Calculated properties

Formula, Space group, Case, Method, Remark, Result
rock-salt SrS, Fm-3m, "+3% uniaxial strain along [001], other dimensions held", WC, -, "hole mass (harmonic mean over directions) 0.503 m_e; energy relative to the unstrained cell 8.738 meV/atom; uniaxial stress, positive in tension 3.254 GPa"
sodium zirconium chloride (Na2Zr3Cl8), R3m, -, PBEsol, -, hole mass (harmonic mean over directions) 2.231 m_e
hafnium zirconium sulfide (Hf2ZrS6), -, "freestanding sheet, in-plane εxx = εyy = -2%", PBEsol, -, "hole mass (harmonic mean over directions) 0.228 m_e; mean in-plane stress, positive in tension -2.134 N/m"
magnesium zirconium tin oxide (Mg3ZrSn2O9), P-3m1, -, PBE, -, hole mass (harmonic mean over directions) 1.780 m_e
RbSn2As3O12, R-3, -, MS2, doubtful, hole mass (harmonic mean over directions) 4.867 m_e
Hf3S4Se2, P3m1, -, GLLB-SC, -, hole mass (harmonic mean over directions) 0.361 m_e
Ba3Si6N4O9, P3, -, PBEsol, doubtful, hole mass (harmonic mean over directions) 4.980 m_e
molybdenum tungsten sulfide (MoWS4), P-6m2, (0001) plane strained biaxially by -0.8%, rev-vdW-DF2, -, "hole mass (harmonic mean over directions) 0.776 m_e; energy relative to the unstrained cell 2.228 meV/atom; mean in-plane stress, positive in tension -2.335 GPa"
Cd3Zn3STe5, Cm, -0.5% biaxial strain in the (001) plane, GLLB-SC, -, hole mass (harmonic mean over directions) 0.257 m_e
geikielite (magnesium titanate), -, -, PBEsol, doubtful, hole mass (harmonic mean over directions) 2.474 m_e
Hf3TiO8, Pmm2, -, SCAN, -, hole mass (harmonic mean over directions) 1.682 m_e
yttrium scandium gallium nitride (YSc3Ga3N7), R3m, -, r2SCAN, -, hole mass (harmonic mean over directions) 0.691 m_e
TiSn2Si3O12, P2, -, r2SCAN, doubtful, hole mass (harmonic mean over directions) 5.922 m_e
scandium aluminum nitride (Sc7AlN8), Cm, cell parameters taken from In7AlN8, PBEsol, doubtful, hole mass (harmonic mean over directions) 2.983 m_e
cubic lithium bismuthide, Fm-3m, -2.25% axial strain in the [111] direction, PBEsol, -, "hole mass (harmonic mean over directions) 0.185 m_e; energy relative to the unstrained cell 3.090 meV/atom; uniaxial stress, positive in tension -2.173 GPa"
HgGa2S4, Aem2, -, GLLB-SC, doubtful, hole mass (harmonic mean over directions) 1.015 m_e
gallium aluminum phosphide (GaAl7P8), R3m, (11-20) plane strained biaxially by +2%, PBEsol, -, "hole mass (harmonic mean over directions) 0.352 m_e; energy relative to the unstrained cell 8.758 meV/atom; mean in-plane stress, positive in tension 3.419 GPa"
tungsten molybdenum sulfide (WMo3S8), P-6m2, "(0001) biaxial strain, ε∥ = +2%, ε⊥ = 0", GFN1-xTB (tight binding), doubtful: it relaxed to a cell whose proportions differ from the given one's by over 8%, "hole mass (harmonic mean over directions) 0.837 m_e; energy relative to the unstrained cell 8.652 meV/atom; mean in-plane stress, positive in tension 3.807 GPa"
h-tungsten trioxide, P6/mmm, at 3 GPa, r2SCAN, -, hole mass (harmonic mean over directions) 1.854 m_e
WMo3S4Se4, P3m1, -, GFN1-xTB (tight binding), doubtful: it relaxed to a cell whose proportions differ from the given one's by over 8%, hole mass (harmonic mean over directions) 1.255 m_e
magnesium oxide, R-3m, (0001) plane strained biaxially by +1%, PBEsol, doubtful, hole mass (harmonic mean over directions) 1.296 m_e
SnSi3O8, C2, -, PBE, doubtful, hole mass (harmonic mean over directions) 4.106 m_e
AlGaPAs, Pmc2_1, -, PBEsol, -, hole mass (harmonic mean over directions) 0.266 m_e
Rb2Li2TeSe3, P3m1, at 0.5 GPa, GLLB-SC, doubtful, hole mass (harmonic mean over directions) 1.606 m_e
barium tin titanium oxide (Ba2SnTiO6), P4/mmm, (001) plane strained biaxially by -3%, TPSS, doubtful, hole mass (harmonic mean over directions) 1.361 m_e
GeSi2N4, Cc, -0.5% uniaxial strain along [010], PBE, doubtful, hole mass (harmonic mean over directions) 1.450 m_e
Cd2SSe, Cm, -, PBEsol, -, hole mass (harmonic mean over directions) 0.266 m_e
potassium magnesium yttrium nitride (KMgYN2), P-4m2, at 4 GPa, TPSS, doubtful, hole mass (harmonic mean over directions) 2.683 m_e
SnPbSi2O8, Pm, cell parameters taken from SnGeSi2O8, TPSS, -, hole mass (harmonic mean over directions) 2.138 m_e
ZrSiC2, P3m1, -, GLLB-SC, doubtful, hole mass (harmonic mean over directions) 1.284 m_e
lanthanum lutetium scandium oxide (La4LuSc3O12), P-1, strained +3% in shear between [010] and [100], PBEsol, doubtful, hole mass (harmonic mean over directions) 1.138 m_e
In2Al3BN6, P3m1, -, r2SCAN, -, hole mass (harmonic mean over directions) 0.671 m_e